DFT results

Compound; System; Functional; Remark; Transition level above valence band (0/-1) [eV]; Transition level below conduction band (0/-1) [eV]
zinc-blende Si0.5Ge0.5; B–vacancy complex (B_Ge–V_Si), alloy with ordered site occupancy, spin-only moment 1 μ_B at charge state 0, 2 μ_B at charge state -1; DD-r2SCAN; the spin is unsure; 0.38; 0.72